formula  symmetry  case  theory  remark  isotropic ¹¹⁵In hyperfine coupling a [MHz]  axial ¹¹⁵In hyperfine coupling b (A∥ = a + 2b) [MHz]
bixbyite indium oxide  #206  defect pair of gallium substituting for indium and carbon substituting for oxygen, charge +3, spin 1/2, on the In site with 6 O at a mean 2.19 Å, about C1 symmetry, nucleus: In with 5 O at 2.08 to 2.29 Å, 6.24 Å from the atom with the most spin  PBEsol on HSE06 geometries  probably depends on the cell's size; the isotropic part lacks core polarization  269  1.27
indium phosphide (InP)  -  indium-on-phosphorus antisite defect, charge 0, spin 1, about C3v symmetry, nucleus: In with 3 P at 2.53 to 2.56 Å and 1 In at 2.79 Å, 2.79 Å from the atom with the most spin, mean of 3 alike  DD-PBE0 on HSE06 geometries  the isotropic part lacks core polarization  277  44.7